First-principles data

LuNbO4 (010) [C2/c]/TaON (100) [P21/c] stack by r²SCAN+rVV10 with HSE06 band edges -> VBO (LuNbO4 relative to TaON) -1.65 eV, CBO (LuNbO4 relative to TaON) 0.471 eV
Ga2O3 (0001) [R-3c]/HfS2 (0001) [P-3m1] stack by r²SCAN+rVV10 with HSE06 band edges -> VBO (Ga2O3 relative to HfS2) -0.0238 eV, CBO (Ga2O3 relative to HfS2) 2.76 eV
Cu2O (110) [Pn-3m]/LuNiSb (110) [F-43m] stack by r²SCAN+rVV10 with HSE06 band edges -> VBO (Cu2O relative to LuNiSb) -1.42 eV, CBO (Cu2O relative to LuNiSb) 0.183 eV
AgCuS (010) [Cmcm]/AlInP2 (001) [P-4m2] [zincblende (100)] stack by r²SCAN+rVV10 with HSE06 band edges -> VBO (AgCuS relative to AlInP2) 0.0813 eV, CBO (AgCuS relative to AlInP2) -0.977 eV